DFT results

When PtTeSeS3 (P-1, #2) is calculated with LDA (remark: doubtful: it includes the strain energy of another functional's geometry), the energy of mixing from PtTeSe4 and PtTeS4 in the C2/m structure is -2.070 meV/atom.